DFT results

a-InGaO (In:Ga = 1:2), In atom (with a share of the trapped electrons; neighbours O at 2.12, 2.19 and 2.28 Å; H at 2.18 Å; nearest metal In at 2.87 Å; 2.06 Å from the defect) at an O vacancy holding one H (charge -1; as H on metal; the missing O was bonded to 1 In and 2 Ga; nearest metals Ga at 1.8 Å, In at 2.1 Å, Ga at 2.4 Å, In at 3.0 Å and Ga at 3.6 Å)
functional: LAK ΔSCF on r2SCAN geometries
remark: not checked against measurements; a learned potential made the glass; it may ionize in a larger cell; metals trap two of the electrons, and in HSE06 such forms are almost never as stable as charge +1; without the cell's charged background, about 0.2 eV higher per unit of positive charge
In 3d BE shift vs. mean In BE of the defect-free film: -0.69 eV

a-InZnO (In:Zn = 5:1), In atom (with a share of the trapped electrons; neighbours O at 2.14, 2.18, 2.23, 2.32 and 2.45 Å; nearest metal In at 3.03 Å; 2.69 Å from the defect) at interstitial H (charge -1; as a hydroxyl; nearest metals In at 2.6 Å, In at 2.7 Å, In at 2.7 Å, In at 3.0 Å and In at 3.1 Å)
functional: LAK ΔSCF on r2SCAN geometries
remark: not checked against measurements; a learned potential made the glass; it may ionize in a larger cell; metals trap two of the electrons, and in HSE06 such forms are almost never as stable as charge +1; includes a lasting rearrangement of the glass; without the cell's charged background, about 0.2 eV higher per unit of positive charge
In 3d BE shift vs. mean In BE of the defect-free film: -0.61 eV

amorphous In-Ga-Zn oxide (In:Ga:Zn = 3:1:1), In atom (neighbours O at 2.10, 2.12, 2.22, 2.29 and 2.33 Å; H at 1.90 Å; nearest metal In at 3.25 Å; 1.9 Å from the defect) at interstitial H (charge -1; as H on metal; nearest metals In at 1.9 Å, In at 2.0 Å, Zn at 2.7 Å, Ga at 2.9 Å and In at 3.4 Å)
functional: HSE06 ΔSCF on r2SCAN geometries
remark: not checked against measurements; a learned potential made the glass; usually not the lowest form at this charge; without the cell's charged background, about 0.2 eV higher per unit of positive charge
In 3d BE shift vs. mean In BE of the defect-free film: -0.32 eV

amorphous In-Zn oxide (In:Zn = 2:1), In atom (with a share of the trapped electrons; neighbours O at 2.12, 2.13, 2.16 and 2.47 Å; nearest metal In at 3.07 Å; 1.64 Å from the defect) at an O vacancy (charge 0; the missing O was bonded to 3 In; nearest metals In at 1.6 Å, In at 2.0 Å, In at 2.1 Å, Zn at 3.6 Å and Zn at 3.6 Å)
functional: HSE06 ΔSCF on r2SCAN geometries
remark: not checked against measurements; a learned potential made the glass
In 3d BE shift vs. mean In BE of the defect-free film: -0.25 eV

amorphous In-Ga-Zn-O (In:Ga:Zn = 3:2:1), In atom (neighbours O at 2.07, 2.12, 2.23, 2.39 and 2.39 Å; H at 1.77 Å; nearest metal In at 3.12 Å; 1.77 Å from the defect) at an O vacancy holding two H (charge 0; as two H on metals; the missing O was bonded to 3 In and 1 Ga; nearest metals In at 2.1 Å, Ga at 2.2 Å, In at 2.4 Å, In at 2.4 Å and Ga at 3.7 Å)
functional: HSE06 ΔSCF on r2SCAN geometries
remark: not checked against measurements; a learned potential made the glass
In 3d BE shift vs. mean In BE of the defect-free film: -0.21 eV

indium monophosphide, native phosphorus interstitial, charge +3, atom: In with 4 P at 2.54 to 2.83 Å, 5.2 Å from the defect
functional: r2SCAN ΔSCF
remark: such values missed their lab check, which had only other elements; one k-point can split like atoms by about 0.3 eV; less sure, as charge may have moved towards the hole
change in indium 3d binding energy from its perfect-crystal value: 0.73 eV
screening contribution to the In 3d binding-energy shift with respect to the pristine crystal: -0.14 eV

a-InGaO (In:Ga = 3:1), nearest metal to an H on metal at an O vacancy holding one H (charge +1)
functional: HSE06 ΔSCF on r2SCAN geometries
remark: not checked against measurements; a learned potential made the glass; without the cell's charged background, about 0.2 eV higher per unit of positive charge; some sites include a lasting rearrangement of the glass
In 3d ⟨ΔEb⟩ over 14 In sites (zero at the mean In binding energy of the film without defects): 0.13 eV
In 3d binding energy minus its mean value in the defect-free film (minimum over 14 In sites): -0.16 eV
highest In 3d core-level shift among 14 In sites, relative to the mean In 3d binding energy of the defect-free film: 0.39 eV
mean In 3d binding-energy shift of the 3 sites coordinated by 4 O and 1 H, referenced to the mean for In in the defect-free film: 0.23 eV
mean In 3d binding-energy shift of the 10 sites coordinated by 5 O and 1 H, referenced to the mean for In in the defect-free film: 0.08 eV

amorphous In-Ga-Zn-O (In:Ga:Zn = 4:1:1), In atom (neighbours O at 2.14, 2.16, 2.17, 2.22, 2.26 and 2.48 Å; nearest metal Zn at 3.18 Å), defect-free, melt-quenched sample 7
functional: HSE06 ΔSCF on r2SCAN geometries
remark: not checked against measurements; a learned potential made the glass
In 3d BE shift vs. mean In BE of the defect-free film: 0.64 eV

a-InZnO (In:Zn = 1:1), In atom (neighbours O at 2.17, 2.20, 2.20, 2.23, 2.30 and 2.45 Å; nearest metal In at 3.03 Å), defect-free, melt-quenched sample 5
functional: LAK ΔSCF on r2SCAN geometries
remark: not checked against measurements; a learned potential made the glass
In 3d BE shift vs. mean In BE of the defect-free film: 0.48 eV

amorphous In2O3, In atom (with a share of the trapped electrons; neighbours O at 2.10, 2.20, 2.27 and 2.29 Å; nearest metal In at 2.83 Å; 3.26 Å from the defect) at interstitial H (charge -1; as a hydroxyl; nearest metals In at 2.6 Å, In at 2.7 Å, In at 2.9 Å, In at 3.2 Å and In at 3.2 Å)
functional: LAK ΔSCF on r2SCAN geometries
remark: not checked against measurements; a learned potential made the glass; metals trap two of the electrons, and in HSE06 such forms are almost never as stable as charge +1; includes a lasting rearrangement of the glass; without the cell's charged background, about 0.2 eV higher per unit of positive charge
In 3d BE shift vs. mean In BE of the defect-free film: -0.23 eV

amorphous In-Ga-Zn-O (In:Ga:Zn = 1:3:2), In atom (neighbours O at 2.07, 2.14, 2.14 and 2.21 Å; H at 1.84 Å; nearest metal Ga at 2.98 Å; 1.84 Å from the defect) at interstitial H (charge -1; as H on metal; nearest metals In at 1.8 Å, In at 2.3 Å, Ga at 2.4 Å, Ga at 2.7 Å and Ga at 3.1 Å)
functional: r2SCAN ΔSCF
remark: not checked against measurements; a learned potential made the glass; usually not the lowest form at this charge; includes a lasting rearrangement of the glass; without the cell's charged background, about 0.2 eV higher per unit of positive charge
In 3d BE shift vs. mean In BE of the defect-free film: -0.17 eV

a-InGaO (In:Ga = 1:1), In atom (with a share of the trapped electrons; neighbours O at 2.12, 2.20, 2.25, 2.40 and 2.59 Å; nearest metal In at 2.70 Å; 2.92 Å from the defect) at interstitial H (charge -1; as a hydroxyl; nearest metals Ga at 2.3 Å, Ga at 2.6 Å, In at 2.6 Å, In at 2.9 Å and Ga at 3.1 Å)
functional: HSE06 ΔSCF on r2SCAN geometries
remark: not checked against measurements; a learned potential made the glass; metals trap two of the electrons, and in HSE06 such forms are almost never as stable as charge +1; includes a lasting rearrangement of the glass; without the cell's charged background, about 0.2 eV higher per unit of positive charge
In 3d BE shift vs. mean In BE of the defect-free film: -0.07 eV